alpha-cristobalite SiO₂ (101) surface carrying 4.9 × 10¹⁴ single silanols/cm², band of the Si-O stretch of O bonded to Hf and Si (one mode per cell) at the reacting site after the step Hf-O-H* + InMe3 → Hf-O-InMe2* + CH4 (earlier: HfCl4 binds at O-H and loses Cl as HCl, then H2O replaces the grafted group's Cl with OH, releasing HCl (three times)), A_cell = 1.6 nm²
functional: rev-vdW-DF2
remark: not checked against measurements; the product may have lower forms
infrared band strength per cell for out-of-plane polarisation: 220 km/mol